DFT results

Crystal  Symmetry  Method  Formation enthalpy [eV atom⁻¹]
hexagonal CsLaAu2As2  #194  r2SCAN  -0.92
rhombohedral CaHf3O7  #166  r2SCAN  -3.60
Cu2AuZn2  I4/mmm  r2SCAN  -0.13
CaLaGaGeTe2  R-3m  r2SCAN  -1.16
monoclinic Cu7Al2O10  #12  r2SCANh  -1.44
tetragonal MnGeO4  #109  r2SCAN+rVV10  -1.98
orthorhombic Ca7AgZn8O16  #31  r2SCANh  -2.19
hexagonal Li5CoIr3  #189  r2SCAN  0.02